Computed values

| Formula | Symmetry | Case | Functional | Remark | Surface energy [J/m2] |
|---|---|---|---|---|---|
| In₂₈Ga₃SbO₄₈(1-11) surface | P-1 | - | DFT-r2SCAN | may be polar | 0.96 |
| La₂In₃Sn₃(112) surface | P4mm | - | DFT-r2SCAN | - | 0.63 |
| K₄SnSe₄(001) surface | Pnma | - | r²SCAN+rVV10 | perhaps lowered by a distortion | 0.32 |
| BaGe2P2 | P42mc | (100) surface | r²SCAN+rVV10 | - | 0.83 |